Computed values

Task: estimate the DFT-HSE06 result for BiIn2Sb (P-4m2, No. 115).
Answer: calculated band gap 0.0 eV

Task: estimate the MACE-MPA-0 (machine-learned potential) result for rhombohedral germanium monotelluride (uniaxial strain ε = -1% along [1-100]).
Answer: min. optical phonon freq. at Γ (imag. as negative) 108.4 cm-1

Q: What does PET-OMat-S (machine-learned potential) give for AgPdNi3 (C2/c, No. 15)?
A: The min. optical phonon freq. at Γ (imag. as negative) is 67.22 cm-1.

Task: estimate the DFT-r2SCAN result for Al4Ag3Zn5 (Cm, No. 8).
Answer: B0 88 GPa

Task: estimate the HSE06+BSE result for Mg2TiO4 (P-3m1) (+3% shear strain between [1-100] and [0001]).
Answer: binding energy of the first direct exciton 1.926 eV, lowest bright exciton energy 4.450 eV and n(589 nm) with excitonic effects 1.918
When unstrained Mg2TiO4 (cubic, Fd-3m) is measured, the refractive index is 1.959 (at 589 nm).

Task: estimate the DFT-PBEsol result for LaCsO2 (P63/mmc, No. 194).
Answer: static εr 21

Task: estimate the SCAN result for LaYIrPd (F-43m).
Answer: average DOS within approximately ±0.2 eV of the Fermi level 0.531 states/eV per atom and mean Fermi velocity ⟨vF⟩ 6.074 10⁵ m/s

Task: estimate the DFT-r2SCAN result for NaLiAg2HfS4 (P-42m) (+1% biaxial strain in the (001) plane).
Answer: out-of-plane strain ε⊥ for the (001) orientation -0.581 %

Task: estimate the DFT-PBEsol result for rutile-type ruthenium(IV) oxide.
Answer: formation energy from the elements -1.1 eV/atom
In the lab, it shows a formation enthalpy of -72.8 kcal/mol (298 K).

Q: What does DFT-PBEsol give for orthorhombic copper germanium selenide (Imm2, No. 44)?
A: The formation energy from the elements is -0.2 eV/atom.
In the lab, it shows a formation enthalpy of -0.3004 eV/atom (298 K, EMF).

Task: estimate the DFT-PBEsol result for AuAlOSe (Cmme, No. 67).
Answer: average DOS within approximately ±0.2 eV of the Fermi level 0.164 states/eV per atom

Q: What does MGGAC give for ZrMoSi2 (Pmm2)?
A: The average DOS within approximately ±0.2 eV of the Fermi level is 0.435 states/eV per atom and the mean Fermi velocity ⟨vF⟩ is 5.719 10⁵ m/s.

Task: estimate the r2SCAN+rVV10+SOC result for Ti2ZrC (Cmmm, No. 65).
Answer: average DOS within approximately ±0.2 eV of the Fermi level 0.773 states/eV per atom and mean Fermi velocity ⟨vF⟩ 3.032 10⁵ m/s

Q: What does DFT-PBEsol give for SiSe2O6 (P21/c)?
A: The static εr is 8.

Task: estimate the DFT-PBEsol result for VTa2N3 (Amm2, No. 38).
Answer: formation energy from the elements -1.3 eV/atom

Task: estimate the DFT-r2SCAN result for CaAu2GeSe2Te2 (C2, No. 5) (lattice fixed to that of Au2CaSiSe2Te2).
Answer: avg. NN distance rNN 2.572 angstrom and ⟨dNN⟩ (Ge site, 4-fold coordination) 2.491 angstrom